Calculated properties

When the etch step (*Ge)SiCl3 → *GeCl + SiCl2(g) (SiCl2 leaving; once the site has reacted with 2 Cl2; Ge in place of two of the site's Si neighbours) on Si(100)-(2×1):Cl with one Cl on each dimer atom (1.18 nm² slab cell) is calculated with r2SCAN+rVV10 (remark: includes the strain of a crowded layer), the Ge-Cl distance at the transition state (a bond that the reaction forms) is 2.42 Å, the Si-Cl distance at the transition state (a bond that the reaction breaks) is 3.10 Å, the Si-Ge distance at the transition state (a bond that the reaction breaks) is 2.89 Å and the lower bound on the transition state's imaginary frequency is 63 cm-1.
We ran r2SCAN+rVV10 on the etch step (*Ge)2GeCl2 + Cl(g) → (*Ge)GeCl3 + *Ge• (Cl• breaking the Ge-Ge back bond; once the site has reacted with 1 Cl2) on Ge(100)-(2×1):Cl with one Cl on each dimer atom (1.28 nm² slab cell) (remark: includes the strain of a crowded layer) and found that its Ge-Cl distance at the transition state (a bond that the reaction forms) is 3.24 Å, its Ge-Ge distance at the transition state (a bond that the reaction breaks) is 2.53 Å and its lower bound on the transition state's imaginary frequency is 28 cm-1.